{"formula": "asymmetric 43.2° grain boundary (5 -8 4)/(-10 -2 1) (Σ35) in CsCl-type RhAl", "xc": "r2SCAN", "radius of the largest interstitial hole, to the nearest nucleus [Å]": 2.09}
{"formula": "Σ = 83 (119) symmetric tilt grain boundary about the [1-10] axis in fcc Ag", "xc": "r2SCAN", "remark": "a lower structure may exist; may depend on the cell's size", "radius of the largest interstitial hole, to the nearest nucleus [Å]": 2.21}